DFT results

We ran transition-state theory on r²SCAN+rVV10 (no better than guessing on published processes) on the initial uptake of Si2Cl6 with no inhibitor on Si(100)-(2×1):H with one H per dimer atom versus amorphous SiO₂ with 4.1 OH nm⁻² (precursor at 10 Pa) (remark: this method missed its lab check on sticking probabilities; first steps on ideal surfaces, not a film's selectivity; one patch of a glass that a learned potential made; the limits are for a further step that takes 1 s or no time; the slab has a lower form; this approach missed its lab check on selectivity; uptake on SiO2 may be too low) and found that its lower bound on log10 of the ratio of the uptake rate on H-terminated Si to that on SiO₂ at 250 °C is -12.1, its lower bound on log10 of the ratio of the uptake rate on H-terminated Si to that on SiO₂ at 400 °C is -9.1, its lower bound on log10 of the ratio of the uptake rate on H-terminated Si to that on SiO₂ at 550 °C is -7.3, its upper limit at 250 °C of log10(uptake rate on H-terminated Si / uptake rate on SiO₂) is -8.9, its upper limit at 400 °C of log10(uptake rate on H-terminated Si / uptake rate on SiO₂) is -6.7 and its upper limit at 550 °C of log10(uptake rate on H-terminated Si / uptake rate on SiO₂) is -5.3.